With r2SCAN, we obtain for AuCaGaZn$_2$ [#42] an atomic volume of 19.4 Å³/atom. Calculations on As$_3$Fe$_5$Sb [#44] with PBEsol yield an atomic volume of 13.8 Å³/atom.